MgO in Fm-3m, Os on Mg's site, charge +2, spin 1, about D4h symmetry, nucleus: Mg with 6 O at 2.04 to 2.17 Å, 3.04 Å from the atom with the most spin, mean of 8 alike by HSE06 (remark: the isotropic part lacks core polarization) → isotropic part of the ²⁵Mg hyperfine tensor -0.98 MHz, anisotropic ²⁵Mg hyperfine coupling constant b (A∥ = a + 2b) -0.19 MHz